DFT results

According to rev-vdW-DF2, Pt(CH2CHCH2)2 adsorbed on Si-terminated PtSi(011) (axes b < a < c) precovered with 17.7 Pt per nm² (A = 1.58 nm²) (remark: the surface itself rearranges) has a shortest Pt-Pt bond length at the adsorbate/surface interface of 2.65 angstrom, a shortest interfacial C–Pt bond, adsorbate C to surface Pt of 2.06 angstrom, a d_max(C-C) within the adsorbate of 1.47 angstrom and a d_max(Pt-C) within the adsorbate of 2.15 angstrom.